Task: estimate the r2SCAN meta-GGA result for an In atom (bonded to 5 O; 3.93 Å from the defect) at an O vacancy (charge 0; the missing O was bonded to 1 In, 1 Ga and 2 Zn; nearest metals Zn at 1.8 Å, Ga at 2.1 Å, In at 2.5 Å, Zn at 2.6 Å and Zn at 2.9 Å) in amorphous In-Ga-Zn oxide (In:Ga:Zn = 1:1:2) (remark: not checked against measurements; a learned potential made the glass; with the core hole its sign may differ).
Answer: initial-state In 1s core-level shift (CLS) from the mean In binding energy in the defect-free film 0.12 eV and initial-state ΔBE(In 1s) vs. the same atom without the defect -0.04 eV

Task: estimate the harmonic transition-state theory on rev-vdW-DF2 result for the reaction Al(CH3)2ClF* + TiF3* → Ti(CH3)F3* + Al(CH3)ClF* on Al-terminated Al3Ti(110) (remark: this method missed its lab check on barriers; a lower minimum lies just before the saddle).
Answer: log10 k_fwd (s⁻¹ per site, unit coverages) at 200 °C 0.1, log10 k_fwd (s⁻¹ per site, unit coverages) at 300 °C 2.3 and log10 k_fwd (s⁻¹ per site, unit coverages) at 400 °C 3.8

Task: estimate the rev-vdW-DF2 on r²SCAN+rVV10 geometries result for one Br atom on free-standing pristine monolayer h-BN (at the transition state for passing through) (remark: bonds of the sheet break open).
Answer: total magnetization 1 μB

Task: estimate the optB88-vdW//rev-vdW-DF2 result for Mo(CH3)Br3 on Mo(110) (remark: the same calculation in rev-vdW-DF2 missed its lab check; some starts fell apart, so it may be short-lived).
Answer: formation energy (reference phases: Mo(s), HBr(g), CH4(g), H2(g)) -5.15 eV

Q: What does PBE0-D3(BJ)//ωB97X-D3(BJ) give for the reactant complex of the gas-phase reaction SiCl3(CH2CH2CH3) + Si(OH)(OSiH3)3 → Si(OSiH3)3(OSiCl2(CH2CH2CH3)) + HCl (singlet; second reactant: a molecular model of a lone silanol; surface modeled: silica) (remark: not checked against measurements)?
A: The enthalpy relative to the separated reactants at 298 K is -25.6 kJ/mol.

Q: What does r²SCAN-D4//ωB97X-D3(BJ) give for the gas-phase dissociative ionization e⁻ + LaCl3(OMe2) → LaCl2(OMe2) + Cl⁺ + 2 e⁻ (remark: not checked against measurements)?
A: The thermochemical threshold at 0 K is 18.53 eV.

Q: What does DFT-LDA give for the tetragonal P42/nmc phase of ZrO2 with Gd (12.5% of cation sites) and Ti (6.25% of cation sites), charge-balanced by vacancies on 3.12% of the O sublattice (σ = 0, single SQS configuration, Zr26Gd4Ti2O62) (remark: the same calculation in r2SCAN+rVV10 missed its lab check; the polar phase is strongly distorted)?
A: The energy above the polar orthorhombic phase (Pca2_1) is -45.9 meV per formula unit.

Task: estimate the ωB97M-V/SMD//B3LYP-D4 result for Si–Ge bond cleavage in Si(GeH3)(OH)2-GeH3 (a cluster model of SiGe) by NH3 in aqueous solution (3 additional explicit H₂O, etchant at 1 mol L⁻¹, associative reaction path) (remark: this method missed its lab check).
Answer: electronic energy of the reactant complex relative to the isolated reactants -49.1 kJ/mol, electronic energy ΔE of the first TS (formation of the silicon-nitrogen bond) with the isolated reactants as zero -25.1 kJ/mol, first-intermediate (adduct) electronic energy relative to the free reactants -28.3 kJ/mol, electronic energy of IM2 (bond cleaved, new group attached to the centre) with respect to the isolated reactants -1.9 kJ/mol, electronic energy of the third saddle point (H transfer) relative to the separated-reactant limit 15.7 kJ/mol and E_elec(PC) rel. to isolated reactants -94.2 kJ/mol

Task: estimate the RPBE//rev-vdW-DF2 result for the reaction WOI* → WO* + I* on Si-terminated tetragonal WSi2(112) (remark: the surface itself rearranges).
Answer: activation barrier relative to the adsorbed reactant 0.56 eV

Task: estimate the r2SCAN meta-GGA result for an O atom (bonded to 1 In, 1 Ga and 2 Zn; 3.51 Å from the defect) at interstitial H (charge +1; as a hydroxyl; nearest metals Ga at 2.3 Å, Ga at 2.3 Å, Zn at 2.4 Å, Zn at 2.5 Å and In at 2.6 Å) in amorphous In-Ga-Zn oxide (In:Ga:Zn = 2:2:1) (remark: not checked against measurements; a learned potential made the glass; includes a lasting rearrangement of the glass; without the cell's charged background, about 0.2 eV higher per unit of positive charge; with the core hole its sign may differ).
Answer: initial-state O 1s core-level shift (CLS) from the mean O binding energy in the defect-free film 0.12 eV and initial-state ΔBE(O 1s) vs. the same atom without the defect -0.02 eV

Q: What does RPBE on r²SCAN+rVV10 geometries give for one Ru atom on free-standing monolayer 1T-SnS2 with two S vacancies, one in each face and as close as they can be (remark: not checked against measurements)?
A: The barrier to cross the sheet from its landing position is 1.41 eV.

Q: What does optB88-vdW//rev-vdW-DF2 give for the conversion of Ta(NH3)Br4* to Ta(HBr)(NH2)Br3* on N-terminated ε-TaN(10-11) (remark: this method puts whole depositions too far uphill)?
A: The reaction energy at infinite separation of the adsorbed species is 1.27 eV.

Task: estimate the r²SCAN+rVV10 on rescaled r²SCAN geometries result for the V_Al–F complex in CuAl2 [I4/mcm] (remark: not checked against measurements).
Answer: log10 of the vacancy concentration per host atom required to trap 50% of the F at 100 °C -10.2, log10 of the vacancy concentration per host atom required to trap 50% of the F at 400 °C -6.0 and log10 of the vacancy concentration per host atom required to trap 50% of the F at 800 °C -4.1

Task: estimate the PBEsol ΔSCF on r²SCAN+rVV10 geometries result for a Cl atom (bonded to Ti, and to Al of the surface; Cl-Ti 2.47 Å, Cl-surface Al 2.27 Å) of intact adsorbed TiCl4 on bare, unpassivated (0001) surface of the α polymorph of Al2O3 (surface coverage 0.73 nm⁻²) (remark: its lab check passed, but had no case like this; partly dissociated, with a bond stretched by over 18%).
Answer: Cl 2p3/2 binding energy (referenced to the vacuum level of the adsorbate-free surface, calibrated to one measured line) 204.82 eV

Q: What does B2GP-PLYP-D3(BJ)//ωB97X-D3(BJ) give for the removal of one fluorine atom from an isolated AlFBr2 molecule to leave AlBr2 (remark: not checked against measurements)?
A: The D_0 is 6.47 eV.

Task: estimate the a collision-limit estimate on PBE0-D3(BJ) result for the gas-phase reaction PtCl4 → PtCl3 + Cl (remark: not checked against measurements; the functionals disagree widely).
Answer: log10 k_∞ (s⁻¹), upper bound, 200 °C -3.8, log10 k_∞ (s⁻¹), upper bound, 300 °C -0.1 and log10 k_∞ (s⁻¹), upper bound, 400 °C 2.4

Q: What does rev-vdW-DF2 give for an ordered monolayer of the phosphonic acid C6H7O3P (R-PO(OH)2 → RPO3H* + ½ H2, R = phenyl) on uncoated TiN(100) substrate (remark: not checked against measurements; a small difference, which magnifies errors)?
A: The reaction energy per additional molecule as coverage goes from 3.20 to 3.74 nm⁻² (negative if favourable) is -4.1 eV and the reaction energy per additional molecule as coverage goes from 3.74 to 4.48 nm⁻² (negative if favourable) is -2.7 eV.

Task: estimate the ωB97M-V without VV10//ωB97X-D3(BJ) result for gaseous Hf(NH2)4 (name: tetraamidohafnium) (remark: not checked against measurements).
Answer: mean electronic polarisability at zero frequency 11.9 Å^3

Task: estimate the r²SCAN with half a core hole result for an O atom (neighbours Ga at 1.83 Å (which has 4 O), Zn at 1.92 Å (4 O), In at 2.17 Å (5 O), In at 2.63 Å (6 O); 2.9 Å from the defect) at an O vacancy (charge +2; the missing O was bonded to 2 In and 1 Ga; nearest metals In at 2.3 Å, Ga at 2.4 Å, In at 2.4 Å, In at 2.7 Å and Ga at 3.5 Å) in amorphous In-Ga-Zn oxide (In:Ga:Zn = 2:1:1) (remark: such values missed their lab check; a learned potential made the glass; includes a lasting rearrangement of the glass).
Answer: oxygen K-edge absorption threshold shift ΔE relative to the same atom in the absence of the defect 0.10 eV and centre-of-gravity shift of the O K-edge absorption spectrum with respect to the same atom in the defect-free cell -0.33 eV

Q: What does r2SCAN meta-GGA give for wurtzite-structure Al0.83Sc0.17N with 2.08% of its cation sites occupied by Lu (stress-free, single Al39Sc8LuN48 special quasirandom structure, collective polarization reversal through the hexagonal-BN-like intermediate) (remark: the same calculation in r2SCAN+rVV10 missed its lab check; real films switch at far lower fields)?
A: The forward-switching intrinsic E_c, from the steepest gradient of the energy–polarization path is 21.8 MV/cm and the backward-switching intrinsic E_c, from the steepest gradient of the energy–polarization path is 22.1 MV/cm.

Task: estimate the HSE06-D3(BJ) on r²SCAN+rVV10 geometries result for a parallel bilayer of PtSe2 on SnS2 in AbC CaB stacking (stacking listed bottom to top, anions in uppercase, layers strained to a common in-plane lattice constant) (remark: not checked against measurements; sensitive to the layer spacing, which this method didn't relax).
Answer: interlayer sliding energy measured from the AbC AbC registry 145.15 meV per unit cell

Task: estimate the rev-vdW-DF2 result for cyclo[C(CH2CH3)(SiCl3)CHCHCHCH](ads) on NiSi(111), Ni/Si-terminated (remark: this method missed its lab check on binding energies).
Answer: harmonic ΔG_ads at 200 °C, 10 Pa -0.21 eV, harmonic ΔG_ads at 300 °C, 10 Pa 0.12 eV and harmonic ΔG_ads at 400 °C, 10 Pa 0.45 eV

Q: What does optB88-vdW//rev-vdW-DF2 give for atomic Co adlayer on Si-terminated CoSi2(111) (1.12 nm² of surface per periodic cell) (remark: not checked against measurements; the surface itself rearranges; at best metastable in rev-vdW-DF2; lies above a mixture of thinner and denser layers in rev-vdW-DF2)?
A: The average formation energy per adsorbate with respect to solid Co, 13.5 adsorbates/nm² is 0.27 eV, the average formation energy per adsorbate with respect to solid Co, 16.1 adsorbates/nm² is 0.30 eV and the average formation energy per adsorbate with respect to solid Co, 21.5 adsorbates/nm² is 0.32 eV.

Q: What does r²SCAN+rVV10 give for SiCl4 adsorbed on fluorinated hexagonal La2O3(0001), with 15.0 F per nm² (0.83 intact molecules per nm²) (remark: one of several forms of this termination; the surface is metastable, as it has a lower form)?
A: The closest bonding distance of adsorbate Cl to surface La is 3.33 Å and the largest Δr(Si–Cl) upon adsorption is 0.020 Å.